gaseous ZnH(hmds), hmds: bis(trimethylsilyl)amido by PBE0-D3(BJ) => molecular dipole moment 0.10 D, highest occupied molecular orbital eigenvalue, ε_HOMO -6.78 eV, calculated ΔE_HOMO-LUMO 6.44 eV, ZPE 616.8 kJ mol⁻¹, entropy at 298 K and standard pressure 556 J/(mol K), harmonic wavenumber of the most intense infrared absorption 1003 cm-1
gaseous InCl(NEtMe), name: chloro(ethylmethylamido)indium by ωB97M-V//ωB97X-D3(BJ) => N 2p character of the excess-electron orbital in the relaxed anion 74 %, H 1s character of the excess-electron orbital in the relaxed anion 14 %, In 5p character of the excess-electron orbital in the relaxed anion 4 %, C 2p character of the excess-electron orbital in the relaxed anion 4 %, √⟨r²⟩ of the excess-electron orbital at the anion's equilibrium structure 1.6 Å
the transition state for diffusion of H into the Rh(111) surface, the most weakly bound atom of an adsorbed layer of 10.6 H atoms/nm² (6 per cell), with the others left on the surface, between its most stable site on the surface and that up to 2.15 Å deep by rev-vdW-DF2 => lower frequency of the two H modes orthogonal to the reaction coordinate in a rigid host 1567 cm-1, vibrational wavenumber of H in the frozen host (upper of two modes normal to the path) 1647 cm-1
amorphous Si3N4 with 4.3 NH2 and 4.3 NH per nm², surface Si atom (bonded to 3 N, and to F of the adsorbate; 1.9 Å below the adsorbate-free surface's top heavy atom) beside reacted XeF2 (split into Xe (with no bond to the surface) and 2 × F (on Si)), coverage 0.86 per nm² by r2SCAN+rVV10 (remark: one small patch, and a learned potential made the glass; the surface is metastable, as it has a lower form; other products may be lower) => minimum Si–N bond length 1.69 Å, largest bonded Si–N distance 1.84 Å, d(Si–F_ads) 1.61 Å
bare Ru(0001), reaction MoCl5 → MoCl4* + Cl* (dissociative adsorption), 1.01 nm² cell by transition-state theory on rev-vdW-DF2//r2SCAN+rVV10 (remark: r2SCAN+rVV10 missed its lab check on barriers) => log10 of the surface reaction rate constant in s⁻¹, starting from the adsorbed state, at 100 °C 10.9, log10 of the surface reaction rate constant in s⁻¹, starting from the adsorbed state, at 200 °C 11.4, log10 of the surface reaction rate constant in s⁻¹, starting from the adsorbed state, at 300 °C 11.6, log10 of the surface reaction rate constant in s⁻¹, starting from the adsorbed state, at 400 °C 11.8
InGaZnO4 (P2/m), Hf on In's site next to interstitial O, Ga and Zn ordered in rows, charge +1, on the In site with 6 O at 2.17 to 2.23 Å and the O site with 1 Ga at 1.94 Å and 3 In at 2.21 to 2.23 Å, atom: O with 1 O at 1.46 Å, 1 Ga at 1.98 Å and 1 Hf at 2.19 Å, part of the defect by HSE06 ΔSCF on r2SCAN geometries (remark: such values missed their lab check) => ΔEB(O 1s) relative to the perfect-crystal O site average 2.11 eV
precursor complex in the gas-phase ligand metathesis of TaF5 with Al(CH3)2Cl giving TaClF4 and Al(CH3)2F, singlet state by ωB97X-D3(BJ) => r_Ta–F (bond cleaved in the reaction) 2.08 Å, Ta-F MBO (bond broken on reaction) 0.47, r_Al–Cl (bond cleaved in the reaction) 2.10 Å, Al-Cl MBO (bond broken on reaction) 1.19, Ta–Cl separation for the bond created by the reaction 4.32 Å, tantalum-chlorine bond order from Mayer analysis for the bond that the reaction forms 0.00
the gas-phase reaction Ta(vinyl)Cl4 → TaCl4 + vinyl by PBE0-D3(BJ) (remark: not checked against measurements) => BDE_298 255.8 kJ mol⁻¹, ΔS_rxn at 298 K and 1 bar 171 J/(mol K)
F_O defect in a-In-Ga-Zn-O with a cation ratio of In:Ga:Zn = 5:1:6, at the oxygen site bound to zinc at 2.02 and 2.03 Å and to indium at 2.17 and 2.19 Å prior to defect formation by hybrid DFT (HSE06) (remark: a learned potential made the glass; not checked against measurements; one site in one model) => Ec − ε(+1/-1) -0.66 eV
zinc-blende BN, Mg(B) defect by DD-RSH-CAM (remark: this method missed its lab check) => ε(0/-1) − Ev 1.21 eV, Ec − ε(0/-1) 5.33 eV
the gas-phase reaction Ga(NHtBu)3 → Ga(NH2)(NHtBu)2 + Me2C=CH2 by PBE0-D3(BJ) (remark: not checked against measurements) => one-step activation enthalpy at 298 K 263.4 kJ mol⁻¹, single-step entropy of the transition state relative to the reactants at 298 K and 1 bar -2 J/(mol K)
[MoCl5···Si(OCH3)(OSiH3)3]‡ transition state on the gas-phase pathway to Mo(CH3O)Cl4 + SiCl(OSiH3)3, doublet path; second reactant: a molecular model of a methoxy group; surface modeled: silica by ωB97X-D3(BJ) => r(Si–Cl) for the bond being formed 2.29 Å, Mayer bond order of the incipient Si···Cl bond 0.60
slab of Si(111) whose top-layer atoms are each capped with one F, etch step (*Si)3SiF + H2O(g) → (*Si)2SiF(OH) + *SiH (H2O breaking the Si-Si back bond), periodic slab with a lateral area of 1.15 nm² by HSE06-D3(BJ)//r2SCAN+rVV10 with a CCSD(T) cluster correction (remark: not checked against measurements) => adsorption energy E_ads before reaction (negative = exothermic) -0.19 eV, reaction energy from separated reactants to product -0.24 eV
single water molecule incorporated molecularly or as two hydroxyl groups in amorphous indium gallium zinc oxide (In:Ga:Zn = 4:2:3), at a site beside a void where it rests at charge 0 as two hydroxyls, with O bonded to In at 2.21 Å, In at 2.24 Å, Zn at 2.44 Å, and O bonded to In at 2.17 Å, In at 2.21 Å, Fermi level at the conduction band minimum, against water vapour by HSE06 (relaxed in HSE06) (remark: a learned potential made the glass; not checked against measurements, and a related check on crystals missed; without dispersion; one site in one model) => energy of formation for charge state 0 -0.99 eV
V_O–NH complex near the a-SiO2/a-InGaZnO4 interface (model 2), distance from interface 1 into the amorphous InGaZnO4: 2.3 Å by HISS (remark: one site in one model; includes a wider rearrangement of the stack; not checked against measurements) => NH binding energy (positive = bound) vs. the free radical, charge state 0 before and after 5.25 eV
amorphous multicomponent oxide with In, Ga and Zn cations in a mole ratio of 3:1:1, Ga atom (bonded to 4 O at 1.79 to 1.87 Å), quenched structure 4, no defects by HSE06 on r2SCAN geometries (remark: such values missed their lab check; a learned potential made the glass) => ⁷¹Ga quadrupole coupling C_Q (eQV_zz/h) -18.9 MHz